First-principles data

| compound | symmetry | case | functional | remark | phonon mean free path Λ corresponding to a normalized cumulative thermal conductivity of 50% [nm] |
|---|---|---|---|---|---|
| ZnInGaO4 | R3m | Fe atom occupying a Ga lattice site (Fe_{Ga}), ordered model, charge state 0, 5 unpaired spins, defect density 1e20 cm^-3, relaxation time approximation at 300 K | HSE06 (partly with r2SCAN force constants) + T-matrix and Boltzmann transport | the same calculation in r2SCAN missed its lab check; leaves out scattering by the defect's spin or reorientation; the real, disordered material conducts heat much less well | 150 |